## HfZr5C6 (space group C2/m), interstitial B
r²SCAN results
binding energy of one added B atom: -2.45 eV
volume that one added B atom takes up: 7.4 Å³
change of the cell's net moment with one B atom added: 0.00 μB

## L12 TiAl3 (space group Pm-3m), interstitial B
r²SCAN results
binding energy of one added B atom: -1.26 eV
volume that one added B atom takes up: 11.2 Å³
change of the cell's net moment with one B atom added: 0.00 μB

## wadsleyite (Mg2SiO4) (space group Imma), interstitial B
r²SCAN results
remark: with the framework broken
binding energy of one added B atom: -5.16 eV

## Pt₃Si (space group No. 12), Bᵢ
r²SCAN results
binding energy of one added B atom: -0.83 eV
volume that one added B atom takes up: 13.1 Å³
change of the cell's net moment with one B atom added: 0.00 μB